Compound, Symmetry, Case, Functional, Work function [eV]
Mn1 P2 Pd7, #139, "(103)-oriented surface, top layer Pd, then Pd and Pd", DFT-r2SCAN, 4.5
C15 erbium dialuminide, -, "(111)-oriented surface, top layer Er, then Al", DFT-r2SCAN, 3.4
LaMg5Ir2, Immm, "(010) surface, ending in 2 Mg over LaMgIr2", DFT-r2SCAN, 3.3
MgCr3(SO4)6, R3, "(10-11) surface, ending in half a plane of O over 2 O", DFT-r2SCAN, 8.2
B4 Cr2 Mn1 Mo3, #38, "(010)-oriented surface, top layer half a layer of B, then Mo", DFT-r2SCAN, 4.6
Ga1 La4 Pd3, #25, "(001)-oriented surface, top layer La, then Pd, Pd, La and La", DFT-r2SCAN, 2.5
La3InB, Pm-3m, "(111) surface, ending in La3In over B", DFT-r2SCAN, 2.9
Be12 Nb1, #139, "(101)-oriented surface, top layer half a layer of Be, then Be and 4 Be", DFT-r2SCAN, 4.8